First-principles data

Within r2SCAN+rVV10, the band of the antisymmetric Si-C stretch of CH3 bonded to Si (mixed with the rock of CH3 bonded to Si; 3 modes per cell) on trimethylsilylated α-cristobalite SiO₂(101) (2.4 OSiMe3/nm², 2.4 OH/nm²) (slab model with a cell area of 1.6 nm²) (remark: one of several forms of this termination; less sure, as it couples to atoms that were held) is found to have a participation of the named motion in the band of 45 %.